| Crystal | Symmetry | System | Functional | Remark | Result |
|---|---|---|---|---|---|
| Y8InSn5 | I-4 | neutral Y vacancy (site 2 of 2), 28-atom cell, from the pure elements | HSE06 | doubtful: it includes the strain energy of another functional's geometry | ΔE$_{f}$ 3.23 eV |
| double perovskite TaAlCa$_{2}$O$_{6}$ | - | S at the O position (SO) (site 1 of 3), 1 in 24 | HSE06 | - | calculated largest eigenvalue gap in the neighborhood of the Fermi level 4.876 eV; calculated HOMO-LUMO energy gap ΔE$_{HL}$ 4.876 eV |